First-principles data

SCAN predicts that cubic Sc3CdC in Pm-3m has a DOS near E_F (about ±0.2 eV) of 1.110 states/eV per atom.
PBE+D3(BJ) predicts that monoclinic titanium tetrachloride in P2/c (lattice parameters set to HfCl4 values) has a calculated E_g^dir of 2.484 eV.
r²SCANh predicts that orthorhombic chromium trioxide in Ama2 has a calculated E_g^dir of 3.084 eV. Experimentally, it has an optical gap of 2.0 eV.
DFT-PBEsol gives tetragonal ordered HgS0.5Te0.5 in P4/mmm (remark: doubtful: it includes the strain energy of another functional's geometry) a formation energy from the elements of 0.02 eV/atom.